Calculations on In<sub>2</sub>PdLaSi (I4mm) with PET-OMat-S (machine-learned potential) yield a C<sub>44</sub> of 40.57 GPa, a Poisson's ratio (Voigt–Reuss–Hill average) of 0.293, a longitudinal acoustic velocity (polycrystalline average) of 4.199 km s⁻¹, a polycrystalline shear wave velocity of 2.272 km s⁻¹ and a Debye temperature from elastic constants of 266.4 K.
Calculations on Si<sub>7</sub>Ge<sub>2</sub>Sn<sub>5</sub> (R3m) with PET-OMat-S (machine-learned potential) yield a C<sub>44</sub> of 32.69 GPa, a Poisson's ratio (Voigt–Reuss–Hill average) of 0.233, an empirically estimated Vickers hardness of 5.500 GPa, a longitudinal acoustic velocity (polycrystalline average) of 4.965 km s⁻¹, a polycrystalline shear wave velocity of 2.930 km s⁻¹ and a Debye temperature from elastic constants of 325.6 K.
Calculations on GaCo<sub>4</sub>Hf<sub>3</sub> (P4/mmm) with PET-OMat-S (machine-learned potential) yield a C<sub>44</sub> of 70.25 GPa, a Poisson's ratio (Voigt–Reuss–Hill average) of 0.306, a longitudinal acoustic velocity (polycrystalline average) of 4.452 km s⁻¹, a polycrystalline shear wave velocity of 2.356 km s⁻¹ and a Debye temperature from elastic constants of 318.9 K.
Calculations on CuTlS2 (P-4m2) with BEEF-vdW yield a C<sub>44</sub> of 26.64 GPa, a Poisson's ratio (Voigt–Reuss–Hill average) of 0.331, a longitudinal acoustic velocity (polycrystalline average) of 3.618 km s⁻¹, a polycrystalline shear wave velocity of 1.818 km s⁻¹ and a Debye temperature from elastic constants of 211.4 K.